Calculated properties

clean MgO(100) surface, reaction MgCl2(N2H4)* + N2H4(g) → MgCl2(N2H4)2* at a top Mg atom (originally bonded to 5 O), 1.41 nm² cell by r2SCAN+rVV10 (remark: not checked against measurements; a state may be metastable) -> reaction energy ΔE for taking up the ligand -1.21 eV
adsorbate-free α-Al$_2$O$_3$(0001), reaction AlCl3* + PEt3(g) → AlCl3(PEt3)* at a top Al atom (originally bonded to 3 O), 1.37 nm² cell by HSE06-D3(BJ)//r2SCAN+rVV10 (remark: not checked against measurements; a state may be metastable) -> reaction energy ΔE for taking up the ligand 0.69 eV
bare bixbyite Y2O3(111), reaction Y(tfac)2* + Htfac(g) → Y(tfac)3* + H* (on O) (tfac = trifluoroacetylacetonate) at a top Y atom (originally bonded to 5 O), 1.94 nm² cell by HSE06-D3(BJ)//r2SCAN+rVV10 (remark: not checked against measurements; a state may be metastable) -> reaction energy ΔE for taking up the ligand -1.98 eV
bare (010) face of beta-phase Ga$_2$O$_3$, reaction GaCl3* + TMEDA(g) → GaCl3(TMEDA)* (TMEDA = tetramethylethylenediamine) at a top Ga atom (originally bonded to 3 O), 1.37 nm² cell by HSE06-D3(BJ)//r2SCAN+rVV10 (remark: not checked against measurements; a state may be metastable; the surface is metastable, as it has a lower form) -> reaction energy ΔE for taking up the ligand -1.46 eV
amorphous ZrF$_4$, reaction Zr(NMe2)* + F* + HNMe2(g) → Zr(NMe2)2* + HF(g) at a top Zr atom (originally bonded to 6 F), 1.39 nm² cell by ωB97M-V//r2SCAN+rVV10 (remark: not checked against measurements; a state may be metastable; one site of one small amorphous model) -> reaction energy ΔE for taking up the ligand 1.16 eV
(100)-oriented β-ZrF$_4$ surface, reaction Zr(N2H4)* + N2H4(g) → Zr(N2H4)2* at a top Zr atom (originally bonded to 6 F), 1.54 nm² cell by HSE06-D3(BJ)//r2SCAN+rVV10 (remark: not checked against measurements; a state may be metastable) -> reaction energy ΔE for taking up the ligand -1.07 eV
MnCl$_2$(10$\bar{1}$4), reaction Mn(N2H4)* + N2H4(g) → Mn(N2H4)2* at a top Mn atom (originally bonded to 5 Cl), 1.58 nm² cell by RPBE//r2SCAN+rVV10 (remark: not checked against measurements) -> reaction energy ΔE for taking up the ligand -0.74 eV
GaF$_3$(01$\bar{1}$2) with an extra GaF$_3$ formula unit, reaction Ga* + F* + CH3OH(g) → Ga(OCH3)* + HF(g) at the added Ga atom (originally bonded to 6 F), 2.01 nm² cell by RPBE//r2SCAN+rVV10 (remark: not checked against measurements; a state may be metastable) -> reaction energy ΔE for taking up the ligand -0.06 eV
uncovered (110) surface of SnO$_2$ in the rutile structure, reaction Sn(Me2amd)2* + H(Me2amd)(g) → Sn(Me2amd)3* + H* (on O) (Me2amd = N,N'-dimethylacetamidinate) at a top Sn atom (originally bonded to 5 O), 1.29 nm² cell by rev-vdW-DF2//r2SCAN+rVV10 (remark: not checked against measurements; a state may be metastable; sensitive to the slab's thickness) -> reaction energy ΔE for taking up the ligand 0.07 eV
α-AlF$_3$, (11$\bar{2}$0) surface, reaction Al* + F* + Zn(C2H5)2(g) → Al(C2H5)* + ZnF(C2H5)(g) at a top Al atom (originally bonded to 5 F), 1.39 nm² cell by rev-vdW-DF2//r2SCAN+rVV10 (remark: not checked against measurements) -> reaction energy ΔE for taking up the ligand 0.50 eV
HfF$_4$($\bar{1}$11), reaction Hf* + F* + CH4(g) → Hf(CH3)* + HF(g) at a top Hf atom (originally bonded to 6 F), 1.78 nm² cell by rev-vdW-DF2//r2SCAN+rVV10 (remark: not checked against measurements) -> reaction energy ΔE for taking up the ligand 2.36 eV
fluorinated ($\bar{1}$11) facet of m-HfO$_2$ carrying 18.3 F per square nanometre, reaction Hf(tfac)* + F* + Htfac(g) → Hf(tfac)2* + HF(g) (tfac = trifluoroacetylacetonate) at a top Hf atom (originally bonded to 6 F; already out on the surface, 6.3 Å from its lattice site), in a rebuilt form of the surface, 1.31 nm² cell by ωB97M-V//r2SCAN+rVV10 (remark: not checked against measurements; crowded by its periodic images; the surface has many rebuilt forms, and lower ones may exist; the surface is metastable, as it has a lower form) -> reaction energy ΔE for taking up the ligand -0.74 eV
CuCl$_2$(001), reaction Cu* + PF3(g) → Cu(PF3)* at a top Cu atom (originally bonded to 4 Cl), 1.67 nm² cell by HSE06-D3(BJ)//r2SCAN+rVV10 (remark: not checked against measurements; a lower magnetic state may exist; a state may be metastable) -> reaction energy ΔE for taking up the ligand 0.52 eV
SnF$_4$(001), reaction Sn(NH2)* + F* + NH3(g) → Sn(NH2)2* + HF(g) at a top Sn atom (originally bonded to 6 F), 1.65 nm² cell by r2SCAN+rVV10 (remark: not checked against measurements) -> reaction energy ΔE for taking up the ligand 0.14 eV
NiCl2(10-14) with one added NiCl2 unit, reaction Ni* + Cl* + CH3OH(g) → Ni(OCH3)* + HCl(g) at the added Ni atom (originally bonded to 4 Cl), 1.44 nm² cell by r2SCAN+rVV10 (remark: not checked against measurements) -> reaction energy ΔE for taking up the ligand 0.20 eV
CuBr(110), reaction Cu* + TMEDA(g) → Cu(TMEDA)* (TMEDA = tetramethylethylenediamine) at a top Cu atom (originally bonded to 3 Br), 1.78 nm² cell by r2SCAN+rVV10 (remark: not checked against measurements; the whole slab distorted, so it may not be the real surface) -> reaction energy ΔE for taking up the ligand -1.42 eV
YF$_3$(010) with an extra YF$_3$ formula unit, reaction Y(hfac)2* + F* + Hhfac(g) → Y(hfac)3* + HF(g) at the added Y atom (originally bonded to 6 F), 1.66 nm² cell by HSE06-D3(BJ)//r2SCAN+rVV10 (remark: not checked against measurements) -> reaction energy ΔE for taking up the ligand -0.10 eV
GaN(0001) with F:Ga(top) = 3:4, reaction Ga* + F* + H2(g) → GaH* + HF(g) at a top Ga atom (originally bonded to 3 N and 3 F), 1.40 nm² cell by ωB97M-V//r2SCAN+rVV10 (remark: not checked against measurements; the polar slab has an unscreened field) -> reaction energy ΔE for taking up the ligand 0.87 eV
five-coordinate site of ScF$_3$(100), reaction Sc(OiPr)* + F* + iPrOH(g) → Sc(OiPr)2* + HF(g) at a top Sc atom (originally bonded to 5 F), 1.62 nm² cell by ωB97M-V//r2SCAN+rVV10 (remark: not checked against measurements; a state may be metastable; includes a rearrangement of the surface) -> reaction energy ΔE for taking up the ligand 0.41 eV
bare TiO$_2$ anatase (101), reaction Ti* + CH3COOH(g) → Ti(CH3COO)* + H* (on O) at a top Ti atom (originally bonded to 5 O), 1.55 nm² cell by HSE06-D3(BJ)//r2SCAN+rVV10 (remark: not checked against measurements) -> reaction energy ΔE for taking up the ligand -1.34 eV
chlorinated monoclinic HfO2(-111), with 9.2 Cl per nm², reaction Hf(tfac)2* + Cl* + Htfac(g) → Hf(tfac)3* + HCl(g) (tfac = trifluoroacetylacetonate) at a top Hf atom (originally bonded to 4 O and 3 Cl), 1.31 nm² cell by r2SCAN+rVV10 (remark: not checked against measurements; crowded by its periodic images; includes the strain of a crowded layer; may include a rearrangement of the surface) -> reaction energy ΔE for taking up the ligand -0.17 eV
five-coordinate site of CrF$_3$(01$\bar{1}$2), reaction Cr(acac)2* + F* + Hacac(g) → Cr(acac)3* + HF(g) at a top Cr atom (originally bonded to 5 F), 1.27 nm² cell by HSE06-D3(BJ)//r2SCAN+rVV10 (remark: not checked against measurements; a state may be metastable; crowded by its periodic images) -> reaction energy ΔE for taking up the ligand 1.73 eV